Simulation summary

r²SCAN gives CoAlSi (P2₁/m) a unscreened plasma energy of free electrons of 4.30 eV, a least unscreened plasma energy over polarisations of 4.04 eV, a lowest plasmon of 19.49 eV, a sunlight absorbed by an opaque piece of 50 %, a daylight through a 10 nm film of 36 % and a width of hyperbolic range of 0.00 eV.